DFT results

At the DFT-HSE06 level, Sn3Ba2O8 (C2/m) shows a median of the optical transition energies of 10.75 eV.